Computed values

Within PBEsol, ZrNbN2 [P-6m2] is found to have a cell length a of 3.042 Å and a lattice constant c of 5.517 Å.
Within revPBE, CsGaTeS [Cc] (remark: doubtful: it includes the strain energy of another functional's geometry) is found to have an energy relative to the composition-weighted average of CsGaS2 and CsGaTe2 in their C2/c forms of 8.197 meV/atom.
Within PBE, Pt2Pd2AlZn3 [Fmm2] is found to have a mean density of states in a window of roughly ±0.4 eV centred on E_F of 0.235 states/eV per atom.
zinc-blende SiGe was studied in WC, where its V/N equals 21.7 Å3/atom.